{"compound": "Mg2V3Mo6N12 (0001)", "space_group": "P-31m, trigonal", "method": "DFT (PBEsol)", "E_vac − EF [eV]": 2.47}
{"compound": "Fe3Rh4 (010)", "space_group": "C2/m, monoclinic", "method": "r2SCAN meta-GGA", "E_vac − EF [eV]": 4.63}
{"compound": "MnFe (012)", "space_group": "Pmmn, orthorhombic", "method": "r2SCAN meta-GGA", "E_vac − EF [eV]": 3.99}
{"compound": "V3W2C3 (112)", "space_group": "I4/mmm, tetragonal", "method": "DFT (PBEsol)", "E_vac − EF [eV]": 4.15}
{"compound": "FeThN2", "space_group": "P4/mmm", "system": "(102) surface", "method": "r2SCAN meta-GGA", "E_vac − EF [eV]": 2.66}
{"compound": "Ir4GaAl2 (001)", "space_group": "I4/mmm, tetragonal", "method": "r2SCAN meta-GGA", "E_vac − EF [eV]": 4.52}
{"compound": "AgAuSe2", "space_group": "P42/mmc", "system": "(104) surface", "method": "r2SCAN meta-GGA", "E_vac − EF [eV]": 5.14}
{"compound": "TaMoC (201)", "space_group": "C2/m, monoclinic", "method": "r2SCAN meta-GGA", "E_vac − EF [eV]": 4.11}